compound; case; theory; remark; result
hydroxylated α-Al2O3(0001), with 15.3 bridging OH per nm², then modified (OH replaced by Br: 0.7 per nm²); recoil ejection of Br from the surface, Br knocked outward at 0° to the surface normal, no atom higher, 1 Br-Al bond to the substrate, 1.37 nm² supercell at 0 K; r2SCAN+rVV10 on r2SCAN geometries; not checked against measurements; frozen-atom removal energy (to take neutral Br far away with every atom frozen) 4.99 eV
initially bare monoclinic HfO2(-111), then modified (added HCl: 0.8 per nm²); recoil ejection of Cl from the surface, kick along the outward normal to the Cl atom, which has 3 Cl-Hf bonds to the surface and is outermost, 1.31 nm² cell at 0 K; PBEsol on r2SCAN geometries; not checked against measurements; frozen-atom removal energy (to take neutral Cl far away with every atom frozen) 5.59 eV